LaZrPd₂, film with its surfaces parallel to the (110) planes, ~7 Å thick, indexed on the ordered crystal's axes, outermost La replaced by Lu by r2SCAN meta-GGA → WF 3.59 eV
ZrIrSi, film with its surfaces parallel to the (100) planes, ~13 Å thick, outermost Si replaced by Pb by optB88-vdW → WF 4.09 eV
L21-TiNi₂Al(110) surface, d_slab = 8.2 Å by GGA-PBEsol → WF 4.31 eV
Ta₅Ru₆Pt(001) surface (Immm, orthorhombic), d_slab = 12.7 Å by r2SCAN+SOC → WF 4.75 eV
ScInAl, film with its surfaces parallel to the (112̄0) planes, film thickness ~14 Å by DFT-LDA → WF 4.42 eV
Pd₃AuSn, film with its surfaces parallel to the (001) planes, ~9 Å thick, indexed on the ordered crystal's axes, outermost Sn replaced by Sb by HISS → WF 5.02 eV
PdPtGe (P3m1), (11-20) surface, 8.1 Å film by GGA-PBEsol → WF 4.92 eV
Sn₅Se₅S(010) surface (C2/m, monoclinic), d_slab = 8.7 Å by r2SCAN meta-GGA → WF 4.77 eV
Ba8CuGa2 (C2/m), (001) surface, 15.0 Å film by vdW-DF3-opt2 → WF 2.48 eV
KIrSe2 (R-3m), (11-20) surface, 5.8 Å film by r2SCAN meta-GGA → WF 3.48 eV
Ag₃Cu(100) surface (P4/nmm, tetragonal), d_slab = 5.7 Å by r2SCAN+D3(BJ)-ATM → WF 4.22 eV
MoRh₅Ga₄(110) surface (P4/mmm, tetragonal), d_slab = 8.1 Å by r2SCAN meta-GGA → WF 4.69 eV
ZrPd₂Zn₂, film with its surfaces parallel to the (100) planes, ~11 Å thick, indexed on the ordered crystal's axes, outermost Pd replaced by Pt by GGA-PBEsol → WF 4.72 eV
WSTe(110) surface (F4̄3m, cubic), d_slab = 9.0 Å by GGA-PBEsol → WF 4.81 eV
CoPt₈(110) surface (I4/mmm, tetragonal), d_slab = 11.7 Å by r2SCAN meta-GGA → WF 5.54 eV
W₄Rh₅Zn(101) surface (P4/mmm, tetragonal), d_slab = 10.9 Å by r2SCAN meta-GGA → WF 4.27 eV
WRu₄Al₃(100) surface (I4/mmm, tetragonal), d_slab = 10.6 Å by HISS → WF 4.80 eV
Rh₄InSn₆(001) surface (I4̄2m, tetragonal), d_slab = 9.7 Å by r2SCAN+SOC → WF 4.70 eV
Cu2SiSeTe2 (Cmc21), (010) surface, 7.0 Å film by r2SCAN meta-GGA → WF 4.92 eV
Nb3V5 (Cmmm), (010) surface, 11.1 Å film by GGA-PBEsol → WF 4.77 eV
MoPt2 (Immm), (001) surface, 4.1 Å film by GGA-PBEsol → WF 5.72 eV
MoPd₃(101̄0) surface (R3̄m, rhombohedral), d_slab = 7.9 Å by r2SCAN+rVV10+SOC → WF 4.76 eV
TiTe₄(110) surface (P4/mcc, tetragonal), d_slab = 13.7 Å by WC → WF 4.26 eV
Mg2LaPd (Cmcm), (010) surface, 10.4 Å film by GGA-PBEsol → WF 2.87 eV